Simulation summary

[r2SCAN+D3(BJ)] beta-Ge3N4 (P63/m), +1% biaxial strain in the (0001) plane (remark: doubtful): hole effective mass (harmonic mean over directions) = 3.888 m₀
[EAM (force field)] CoNi2Cu intermetallic (P3m1): lowest q = 0 optical phonon frequency ν_opt (minus sign if imaginary) = 86.10 1/cm
[HSEsol] ScTaO4 (scandium tantalum oxide) (P-4m2), in the unit cell of YTaO4: calculated VBM–CBM gap = 4.0 eV
[DFT (PBE)] cubic perovskite BaZrO3, biaxial ε_∥ = -1.5%, (001) plane: ε_s = 70 [experiment: unstrained BaZrO3 (perovskite, Pm-3m): static permittivity 43 (298 K)]